First-principles data

According to HSE06 hybrid DFT, RbNa(BF4)2 (R32) has an energy of formation of -3.13 eV per atom.
According to r2SCANh, CuFeO(PO4) (Pnma) has an energy of formation of -1.89 eV per atom.